Calculated properties

MgCdS₂ (space group R3m); DFT (r2SCAN); average phonon frequency of the Mg atoms 253 cm⁻¹; average phonon frequency of the Cd atoms 100 cm⁻¹; average phonon frequency of the S atoms 243 cm⁻¹
BaLu2O4 (space group Cmcm); DFT (r2SCAN); average phonon frequency of the Ba atoms 118 cm⁻¹; average phonon frequency of the Lu atoms 134 cm⁻¹; average phonon frequency of the O atoms 375 cm⁻¹